PET-MAD-S 1.6+D3(BJ) (machine-learned potential) predicts that tetragonal AgAuZnSiSe4 (space group I-4, #82) has a V/N of 23.4 Å3/atom.
rMGGAC predicts that rhombohedral CsLi2As (space group R-3m, #166) has an electron effective mass m* of 0.34 mₑ.
PBEsol predicts that orthorhombic calcium indium sulfide (CaIn2S4) (space group Cccm, #66) has an E_f of -1.03 eV per atom.
r2SCAN predicts that trigonal Mo2Si (space group P-31m, #162) has a mean density of states in a window of roughly ±0.2 eV centred on EF of 0.438 states/eV per atom.
PBEsol gives orthorhombic TaRu3RhAl3 (space group Amm2, #38) a mean density of states in a window of roughly ±0.2 eV centred on EF of 0.302 states/eV per atom, a shear modulus (VRH average) of 122.3 GPa, a Hill-averaged Young's modulus of 312.9 GPa, a Poisson's ratio (Hill) of 0.280, a longitudinal wave velocity of the polycrystalline aggregate of 6.298 km/s and a polycrystalline shear wave velocity of 3.484 km/s.
r2SCAN gives monoclinic MgHf2In (space group C2/m, #12) a V/N of 21.2 Å3/atom.
In the lab, unstrained AlAs (F-43m) shows a smallest direct gap of 3.0 eV (300 K). HSE06 gives wurtzite aluminium arsenide (under uniaxial strain of -3.6% in the [0001] direction, other dimensions fixed) a calculated minimum direct band gap of 2.202 eV.
PET-MAD-S 1.6 (machine-learned potential) gives cubic AgAuSn (space group F-43m, #216) a longitudinal wave velocity of the polycrystalline aggregate of 2.927 km/s, a polycrystalline shear wave velocity of 0.843 km/s and a Debye characteristic temperature from elastic data of 101.8 K.